Formula	Space group	System	Theory	Remark	Result
LiCNS	Pnma	(010) surface, 7.3 Å film	PBEsol+D3(BJ)	doubtful: the cells may differ in a second way, such as a distortion that only some of them made, so their differences needn't come from the stated change	valence band maximum below the vacuum level 6.19 eV
K₅CuBi₂	R3̄m	-	PBEsol	-	volume per atom 36.7 Å³/atom